Simulation summary

formula	symmetry	case	theory	remark	result
Tl5Cl3Br2	C2/m, no. 12	(010)-oriented surface, film thickness 6.6 Å	PET-OMat-S (machine-learned potential)	-	γ_surf 0.14 J/m2
Cs2Tl3Cl5	C2/m, no. 12	(010)-oriented surface, film thickness 4.6 Å	HSEsol	-	CBM depth below vacuum 1.03 eV
Ba3CaTe4	Cmmm, no. 65	-	PET-MAD-S 1.6 (machine-learned potential)	-	Debye temperature from elastic constants 189.1 K
InGa3Se2S2	P-3m1	-	HSE06+D3(BJ)	-	computed largest E_g near the Fermi energy 1.883 eV; computed E_LUMO − E_HOMO 1.883 eV
Sr4IrO6	R-3c	Nb substituting for Ir, 1 in 4	PBEsol	-	total spin magnetic moment of the cell 2 μB; maximum local spin moment 0.430 μB
SrAu10Zn2	P-1, no. 2	neutral zinc-on-gold antisite defect (site 2 of 6), supercell size: 26 atoms	HSE06	-	electronic DOS in a window of about ±0.4 eV centered on the Fermi energy 0.242 states/eV per atom
Cr3W	C2/m	-	PBEsol	doubtful: it relaxed to a cell whose proportions differ from the given one's by over 8%	volume 12.4 Å³ per atom
BaIrNiZn	R3m, no. 160	-	r2SCAN-L	-	electronic DOS in a window of about ±0.4 eV centered on the Fermi energy 0.661 states/eV per atom
CdSn7O8	Pmm2, no. 25	free-standing 2D crystal, 2 monolayers	rVV10	-	cleaving energy 0.58 J/m2
zero-dimensional perovskite Cs4PbBr6	R-3c	Bi substituting for Pb, 1 in 4	PBEsol	-	substitution energy 2.18 eV
Sn3Pb	I-42d, no. 122	-	PET-MAD-S 1.6 (machine-learned potential)	-	volume 29.1 Å³ per atom
Mg2Ni3Si	R-3m	neutral N interstitial, 24-atom cell, from the pure elements	r2SCAN	-	ΔE_f 1.11 eV
AgHg2InS4	Cm, no. 8	-	PBEsol	-	volume 24.6 Å³ per atom
Cs2NaTiF6	Fm-3m, no. 225	(110)-oriented surface, film thickness 6.2 Å	SevenNet-l3i5 (machine-learned potential)	-	γ_surf 0.21 J/m2
MgSc3In2	P-3m1, no. 164	-	r2SCAN	-	volume 22.3 Å³ per atom
CuRu4Ni3	P2/m	-	HSE06	-	volume 12.2 Å³ per atom